Relaxed structures from a DFT study of the gas-phase protolysis SnCl4 + (CH3)2NNH2 → Sn(CH3N(CH3)NH)Cl3 + HCl

They can include metastable forms and fragments. Learned potentials proposed many of the starting structures.

A free molecule (2 C, 3 Cl, 7 H, 2 N and 1 Sn atoms, singlet), relaxed in ωB97X-D3(BJ):
15
pbc="F F F"
Sn -1.61 1.564 0.426
C 0.174 -1.881 -0.329
H -0.868 -2.211 -0.228
H 0.573 -2.245 -1.288
H 0.77 -2.32 0.497
N 0.215 -0.423 -0.318
C 1.564 0.099 -0.481
H 1.994 -0.283 -1.418
H 1.532 1.197 -0.535
H 2.228 -0.2 0.359
N -0.396 0.061 0.867
H 0.235 0.136 1.663
Cl -2.319 2.531 2.38
Cl -0.676 3.209 -0.877
Cl -3.415 0.766 -0.718

The reactants' complex (2 C, 4 Cl, 8 H, 2 N and 1 Sn atoms, singlet), relaxed in ωB97X-D3(BJ):
17
pbc="F F F"
Sn -1.495 -0.811 -0.831
Cl -2.549 1.195 -0.313
Cl -0.127 -1.011 -2.706
Cl -1.248 -2.498 0.758
Cl -3.369 -1.745 -1.843
C 0.15 0.435 1.605
H -0.151 -0.478 2.131
H -0.656 1.176 1.67
H 1.077 0.829 2.048
N 0.396 0.121 0.181
C 0.833 1.349 -0.518
H 1.747 1.728 -0.036
H 1.04 1.115 -1.569
H 0.03 2.093 -0.462
N 1.507 -0.803 0.14
H 1.639 -1.039 -0.842
H 1.177 -1.656 0.588
